| formula | space group | case | method | result |
|---|---|---|---|---|
| Sc₂YAlN₄ | P4mm | lattice parameters set to Sc₂InAlN₄ values | PBEsol | N(E) within ~0.2 eV of EF 0.023 states/eV per atom |
| In₃Ga₂P₂Sb₃ | R3m | - | HSE06 | ΔEf -0.2 eV per atom |